DFT results

## tetragonal Hf₄FeCu₃ in P4/mmm
DFT (LDA) results
remark: doubtful: it includes the strain energy of another functional's geometry
E_form: -0.16 eV/atom